monoclinic C₁₀H₁₂MnN₂O₈S₂ (space group No. 14) by r²SCAN+rVV10 → site-projected magnetic moment of Mn 4.23 μ_B